crystal & space group & system & functional & remark & result \\
\hline
amorphous InGaZnO$_4$ with a low mass density of 4.75 g cm⁻³ & - & In atom (neighbours O at 2.07, 2.15, 2.22, 2.22, 2.24 and 2.25 Å; nearest metal Zn at 2.99 Å; 6.53 Å from the defect) at interstitial H (charge 0; as a hydroxyl; nearest metals Ga at 2.4 Å, Zn at 2.6 Å, In at 2.7 Å, Ga at 3.2 Å and Zn at 3.2 Å) & r2SCAN & not checked against measurements; a learned potential made the glass; it may ionize in a larger cell; this method's Ga and In couplings were 30 to 70% too small in two measured radicals; the isotropic part lacks core polarization & isotropic ¹¹⁵In hyperfine coupling 108 MHz; principal ¹¹⁵In hyperfine value (smallest in size) 107 MHz; principal ¹¹⁵In hyperfine value (middle in size) 108 MHz; principal ¹¹⁵In hyperfine value (largest in size) 110 MHz \\
H-decorated V_N near the interface of h-BN on 1L WSe$_2$ & - & 1.9 Å into the h-BN from interface 1 & TASK & one site in one model; one charge is only metastable; includes a wider rearrangement of the stack; its depth differs with its charge; the same calculation in HSE06 missed its lab check & transition level above valence band of monolayer WSe2 (+2/0) -0.32 eV; transition level above valence band of monolayer WSe2 (+1/0) -0.77 eV \\
TaSi2 & P6222 & Cl trapped at a vacancy of Ta, Cl next to 5 Si and 1 Ta & r2SCAN & not checked against measurements & binding energy of interstitial Cl to the vacancy (positive if they attract, without zero-point energy) 4.17 eV; binding energy of interstitial Cl to the vacancy (positive if they attract, with zero-point energy) 4.17 eV \\
bare tetragonal W$_2$N(001), of the β-Mo$_2$N type & - & ordered monolayer of the amine C18H39N (R-NH2 → RNH2*, R = octadecyl) & r²SCAN+rVV10 on rev-vdW-DF2 geometries & this kind of calculation missed its lab check & packing density with the lowest energy per molecule (out of 3.64 and 5.46) 3.64 molecules/nm² \\
HfO2 & Pca21 & Mg on Hf's site next to a vacancy of O, charge -1, spin 1/2, on the O site with 3 Hf at a mean 2.10 Å, about C1 symmetry, nucleus: Hf with 6 O at 2.02 to 2.20 Å, with the most spin & HSE06 & the electron may be partly the host's own & net spin on the atom (in its Voronoi cell) 0.253 electrons; net s spin on the atom (in its PAW sphere) 0.005 electrons; net p spin on the atom (in its PAW sphere) 0.006 electrons; net d spin on the atom (in its PAW sphere) 0.111 electrons \\
amorphous Y2O3 & - & reaction Y-O + NH3 → Y-NH2 + H-O of one molecule with one Y-O bond, mean over 3 typical bonds & PBE0-D3(BJ) on r²SCAN+rVV10 geometries & the same calculation in r2SCAN+rVV10 missed its lab check on reaction energies; a learned potential made the glass; the search is unsure in glasses with a metal; many such bonds gave no path; at some sites the attacked bond doesn't fully break; includes a settling of the glass itself; at some sites it includes a lasting rearrangement of the glass & reaction energy (from the free gas and the empty glass, negative if favourable) 0.77 eV \\
Sn on Si's site near the interface of SiO2 on Si0.75Ge0.25(001) strained to Si & - & 1.1 Å into the amorphous SiO2 from interface 1, at a site bonded to 4 O, Fermi level at the VBM of Si0.75Ge0.25, against grey Sn and Si & HSE06 & one site in one model; a hybrid's energy for a metal is a doubtful reference; not checked against measurements & formation energy (charge 0) 4.24 eV; formation energy (charge -1) 6.10 eV; formation energy (charge -2) 6.72 eV \\
SiMe4 adsorbed on Si0.5Ge0.5(100), with OH on each dimer's Si and H on its Ge, on alternate sides of the row & - & coverage 0.82 per nm², intact & r²SCAN+rVV10 & one random arrangement of the alloy & deformation energy of the surface 0.02 eV; deformation energy of the adsorbate 0.01 eV; interaction energy of the deformed adsorbate and surface -0.47 eV; nonlocal dispersion term of the adsorption energy -0.23 eV \\
clean Cu(111) & - & band of the antisymmetric deformation of CH3 bonded to C (2 modes per cell) at the reacting site after the step EtSH → SEt* + H* (EtSH dissociates at a bond to H), A$_{cell}$ = 0.9 nm² & PBEsol & not checked against measurements; the product may have lower forms & infrared intensity (per cell, field normal to the surface) 7.1 km/mol \\
niobium monocarbide & Fm$\bar{3}$m, No. 225 & nickel diffusion by exchange with a vacancy, occupying the Nb lattice site, associated with a missing Nb atom & r2SCAN & this method missed its lab check; a lower path may be missing & activation energy of diffusion at a fixed vacancy concentration 3.56 eV \\
an O vacancy with added 2 H near the interface of SiO2 on the polar faces of Al0.25Ga0.75N & - & 1.0 Å into the amorphous SiO2 from interface 1, the metal face, (0001), of Al0.25Ga0.75N against SiO2 & HISS & one site in one model; a metastable level in HSE06; the same calculation in HSE06 missed its lab check & transition level above valence band of Al0.25Ga0.75N (+2/+1) 3.81 eV; transition level above valence band of Al0.25Ga0.75N (+1/0) 1.20 eV \\
IrCl(CO)$_3$* dissociation to Ir(CO)$_3$* + Cl* on the Al/Ir termination of IrAl(110), Cl-precovered at 5.9 nm⁻² & - & lateral cell area: 1.02 nm² & harmonic transition-state theory on r²SCAN+rVV10//rev-vdW-DF2 & the same calculation in rev-vdW-DF2 missed its lab check on clean surfaces' barriers; the layer rearranges into a higher form than its reference, and a lower one may exist; an adsorbed state may be short-lived; the barrier may be far too high, as the top wasn't joined to the reactant; no saddle, as the path falls straight to the products; may be too fast, as any rise to the separated fragments isn't counted & log10 of the forward rate constant in s⁻¹ (200 °C) 7.5; log10 of the forward rate constant in s⁻¹ (300 °C) 8.5; log10 of the forward rate constant in s⁻¹ (400 °C) 9.2 \\
orthorhombic (Pca2_1) Hf$_{0.5}$Zr$_{0.5}$O$_2$(001) ferroelectric capacitor with Ta-terminated TaN(111) electrodes at zero bias & - & 8 cation planes thick, ordered alloy, rock-salt TaN strained to the film, abrupt single-domain model, polarization relative to cubic fluorite, 1/2 O removed per outermost cation at the top interface, polarized toward the top interface & PBEsol with a finer k-mesh on r²SCAN+rVV10 geometries & not checked against measurements; an electrode reconstructed; an electrode reconstructed in the reference capacitor; includes any change in the interface's reconstruction & energy change from the stoichiometric interface (relative to O2 at 0 K, uncorrected) 5.08 eV per O removed \\
gaseous MgCp(CF3)⁻ & - & doublet, anion of: (cyclopentadienyl)(trifluoromethyl)magnesium & ωB97X-D3(BJ) & - & Hirshfeld charge on the Mg atom 0.11 e; Hirshfeld charge on the cyclopentadienyl ligand -0.54 e; Hirshfeld charge on the trifluoromethyl ligand -0.56 e; Hirshfeld spin population on the Mg atom 0.76; Hirshfeld spin population on the cyclopentadienyl ligand 0.14; Hirshfeld spin population on the trifluoromethyl ligand 0.09 \\
tantalum hemicarbide & P$\bar{3}$m1, No. 164 & interstitial oxygen diffusion, along the fastest axis, which lies in the (001) plane, O$_2$ pressure of 1 bar, dilute-solution approximation, ignoring compound phases & PBEsol + harmonic transition-state theory on rescaled r²SCAN geometries and vibrations & not checked against measurements; one saddle of the network is mostly a move of host atoms, with an assumed prefactor; beyond the dilute limit, so only a formal value & log10 of the permeability in atoms/(m s) (100 °C) 26.5; log10 of the permeability in atoms/(m s) (400 °C) 22.5; log10 of the permeability in atoms/(m s) (800 °C) 20.7 \\
dissociation of adsorbed CH$_3$CH$_2$I into adsorbed C$_2$H$_5$ and I on CH$_2$CHCH$_2$-precovered Ru(0001) (2.9 CH$_2$CHCH$_2$ per nm²) & - & lateral cell area: 1.02 nm² & harmonic transition-state theory on rev-vdW-DF2 & this method missed its lab check on clean surfaces' barriers; the program warned about an electronic state; any barrier to entering the layer is left out & log10 of the reaction probability per collision from the gas (300 °C, if the layer doesn't block it) 0.0 \\
(100) surface of aluminum, initially bare, with 0.8 fluorine atoms added per square nanometer & - & recoil ejection of F from the surface, primary knock-on atom F in the topmost position, 2 F–Al bonds to the slab, directed along the normal toward vacuum, 1.27 nm² cell, 0 K & r²SCAN+rVV10 on r²SCAN geometries & the same calculation in r2SCAN missed its lab check on differences between elements' cohesive energies & frozen-atom removal energy (to take neutral F far away with every atom frozen) 5.29 eV \\
Si$_4$O$_5$N$_2$-on-silicon system with (001) substrate orientation & - & Si atom (bonded to 1 H at 1.51 Å, 1 O at 1.66 Å and 2 Si at 2.32 to 2.35 Å; bonded to the added H; 1.1 Å into the Si from the interface) at a regular Si-Si bond with added 2 H (charge +2; 0.6 Å into the Si from the interface) in a stack & PBEsol ΔSCF on HSE06 geometries & atoms' shifts narrowly missed their lab check; one small model of the interface; the frozen core made Si's shifts 12% too large in test molecules & core-level Si 2p binding-energy shift (relative to the mean line inside the Si without the defect) 1.71 eV; initial-state part of the Si 2p shift (relative to the mean line inside the Si without the defect) 1.34 eV; final-state (screening) part of the Si 2p shift (relative to the mean line inside the Si without the defect) 0.37 eV \\
Si$_{30}$B$_8$O$_{72}$ glass (a borosilicate with cation ratio B:Si = 4:15) & - & reaction Si-O + NH3 → Si-NH2 + H-O of one molecule with one Si-O bond, at one 1.62 Å bond picked for a low transition state, with the attacked Si bonded to 4 O, and the leaving O to 1 B and 1 Si at an angle of 126° to the bond, with the molecule beside it, before it reacts & r²SCAN+rVV10 & the glass is a bond-switching model & Bader charge of the attacked Si 3.27 e; Bader charge of the leaving O -1.62 e; Bader charge of the molecule's N -1.18 e; Bader charge of the transferred H 0.39 e \\
Cu(CF3C(O)CC(CF3)O)(hfac) adsorbed on Al/Cu-terminated θ-CuAl2(101) & - & hfac: hexafluoroacetylacetonate & rev-vdW-DF2 & this method missed its lab check; the surface itself rearranges & formation energy (against Cu(s), H2O(g), CH4(g), HF(g) and H2(g)) 17.53 eV \\
alpha-aluminum oxide & - & carbon–carbon defect pair (C$_{Al}$–C$_{Al}$), charge -2, Ci symmetry, local vibrational mode: the 3rd highest of 5, shared by the defect's C and C & r2SCAN & - & share of the mode's kinetic energy (on one of the defect's two C) 0.33; share of the mode's kinetic energy (on the other of the defect's two C) 0.33; share of the mode's kinetic energy (on an O 1.31 Å from the defect's C, the higher in share of 2 such) 0.16; share of the mode's kinetic energy (on an O 1.31 Å from the defect's C, the lower in share of 2 such) 0.16; angle of the motion from the c axis (for one of the defect's two C) 36 degrees \\
CH$_3$NCH(ads) → CH$_3$N(ads) + CH(ads) on mixed-terminated (Si/Ti) Ti$_5$Si$_3$(0001) & - & - & RPBE//rev-vdW-DF2 & not checked against measurements; the program warned about an electronic state & reaction energy (each species adsorbed separately) -1.05 eV \\
the reaction H2O2* → 2 OH* on Ir(111) precovered with 1.9 hfac per nm² & - & 1.61 nm² cell, hfac: hexafluoroacetylacetonate & harmonic transition-state theory on rev-vdW-DF2 & this method missed its lab check on clean surfaces' barriers; an adsorbed state may be short-lived; the saddle has no imaginary mode on a rigid slab; the saddle is mainly another motion than the bond's breaking & log10 of the forward rate constant in s⁻¹ (200 °C) 12.3; log10 of the forward rate constant in s⁻¹ (300 °C) 12.3; log10 of the forward rate constant in s⁻¹ (400 °C) 12.3 \\
a-In–Ga–Zn–O with cation ratio In:Ga:Zn = 2:1:2 & - & Zn atom (bonded to 4 O; 3.44 Å from the defect) at an O vacancy with one H 2.9 Å away (charge -1; as H on metal; the missing O was bonded to 2 Ga and 1 Zn; the metals nearest to the vacant site are In at 2.1 Å, In at 2.1 Å, Zn at 2.2 Å, Zn at 3.3 Å and Ga at 3.4 Å) & r2SCAN & such values missed their lab check; a learned potential made the glass; it may ionize in a larger cell; metals trap two of the electrons, and in HSE06 such forms are almost never as stable as charge +1; includes a lasting rearrangement of the glass & quadrupole coupling C_Q of ⁶⁷Zn 35.2 MHz; field-gradient asymmetry η 0.20 \\
pristine ($\bar{1}$11) facet of m-ZrO$_2$ & - & surface Zr atom (bonded to 6 O, and to F of the adsorbate; 1.1 Å below the adsorbate-free surface's top heavy atom; one of 2 alike) beside intact adsorbed hexafluorobutadiene, at a coverage of 0.75/nm² & r²SCAN ΔSCF on r²SCAN+rVV10 geometries & its lab check passed, but had no case like this; its calibration, in a metal, may not carry over; at best metastable, as a reacted form is lower; less sure for a transition metal in a compound & core-level Zr 3d5/2 binding energy (from the vacuum level of the adsorbate-free surface, calibrated to one measured line) 186.87 eV \\
TiAlN$_2$ & I4$_1$/amd, No. 141 & osmium diffusion by exchange with a vacancy, atomically ordered alloy, impurity substituting for nitrogen and paired with a vacant nitrogen site & r2SCAN & this method missed its lab check; diffusion in real samples may be far faster & activation energy of diffusion with equilibrium vacancies (against N2) 6.46 eV \\
normal Si-Si bond near the interface between SiO$_2$ and Si$_{0.5}$Ge$_{0.5}$(001) strained to the Si lattice constant & - & 1.6 Å into the Si0.5Ge0.5 from interface 1, total charge 0, reaction: Si-Si + NH3 → Si-NH2 + H-Si & HSE06 & one path at one site in one model; the bonds that change differ from those named; an end point may not be fully relaxed; not checked against measurements & energy of the transition state relative to the neutral site alone and NH3 in the gas 3.04 eV; energy of the final state relative to the neutral site alone and NH3 in the gas 1.35 eV \\
amorphous Ga-Zn oxide (Ga:Zn = 1:2) & - & 13 O atoms (those within 4 Å of the defect) at an O vacancy (charge +2; the missing O was bonded to 1 Ga and 3 Zn; nearest metals Zn at 2.5 Å, Zn at 2.7 Å, Zn at 2.8 Å, Zn at 2.9 Å and Ga at 3.0 Å) & r2SCAN & not checked against measurements; a learned potential made the glass; includes a lasting rearrangement of the glass; without the cell's charged background, about 0.2 eV higher per unit of positive charge & mean initial-state O 1s binding-energy shift (relative to the same atoms without the defect) -0.16 eV \\
bare Co(0001) & - & ordered monolayer of the amine C10H6F17N (R-NH2 → RNH2*, R = 1H,1H,2H,2H-perfluorodecyl), 3.81 molecules per nm², 2 per cell & rev-vdW-DF2 & this kind of calculation missed its lab check; such tilts were far too large & mean tilt of the tails from the surface normal 28 degrees \\
antipolar orthorhombic (Pbca) ZrO$_2$ doped with 12.5 cat.% Al, charge-compensated by oxygen vacancies on 3.12% of the O sites & - & coherent with the (111) plane of the polar phase at -2% biaxial strain, in its own most stable orientation, one SQS supercell (Zr$_{28}$Al$_4$O$_{62}$) & r²SCAN+rVV10 & - & effective coordination number of Al 5.1; mean bond length of Al 1.900 Å; effective coordination number of Zr 6.6; mean bond length of Zr 2.127 Å; effective coordination number of O 3.2; mean bond length of O 2.090 Å \\
molybdenum & Im$\bar{3}$m, No. 229 & random substitution of molybdenum by tantalum, concentration of 25.0 per 100 host sites & PBEsol & - & typical distance from Ta to the nearest Ta 2.77 Å; typical distance from Ta to the nearest Mo 2.71 Å; typical distance from Mo to the nearest Mo 2.69 Å \\
pristine GaN(10$\bar{1}$0) & - & ordered monolayer of the phosphonic acid C11H25O3P (R-PO(OH)2 → RPO3H* + H*, R = undecyl, H* on a surface anion), 2.43 molecules/nm², 2 per cell & r²SCAN+rVV10 on rev-vdW-DF2 geometries & not checked against measurements; protons moved, so the layer isn't quite the equation's product & reaction energy per molecule (from the uncoated surface and the gas, negative if favourable) -6.27 eV \\